DFT results

compound	symmetry	theory	remark	ΔE_f [eV per atom]
tetragonal Al4NiRhRu2	P4mm	PET-OMat-S (machine-learned potential)	-	-0.77
tetragonal Al4Ni3Ru2Nb	P4mm	PBEsol	-	-0.58
triclinic Ag3AuZn	P1	HSE06	doubtful: it includes the strain energy of another functional's geometry	-0.06
orthorhombic Cd6La2SiGe	Amm2	r2SCAN+SOC	doubtful: it includes the strain energy of another functional's geometry	-0.41
trigonal CdBa2S3	P-3m1	SevenNet-0 (machine-learned potential)	-	-1.54
rhombohedral Sc2NO	R-3m	PBEsol	-	-2.70
rhombohedral Sc2SbPO6	R3m	SevenNet-0 (machine-learned potential)	-	-2.47
orthorhombic Sc3LaO6	Imm2	AM05	doubtful: it includes the strain energy of another functional's geometry	-3.54
MgZrPd2	P63/mmc	LDA	-	-0.69
monoclinic Fe2Sr2NaN3	Cc	PBEsol	-	-0.54
monoclinic Au2MgSiS2TeSe	Cc	MS2	doubtful: it includes the strain energy of another functional's geometry	-0.22
triclinic C10H10O4Te2	P-1	rVV10	-	-0.32